* InAs, Au-for-In substitution, neutral defect with 2 unpaired electrons: DFT (r2SCAN) (remark: the host's gap nearly or wholly closes in this functional; sensitive to a small gap between the defect's levels) Au self-force constant along the softest principal axis 4.4 eV/Å², intermediate principal on-site spring constant k_mid of gold 4.4 eV/Å², Au self-force constant along the stiffest principal axis 5.9 eV/Å²